Computed values

## rocksalt hafnium monocarbide
optB88-vdW results
electronic DOS in a window of about ±0.4 eV centered on the Fermi energy: 0.141 states/eV per atom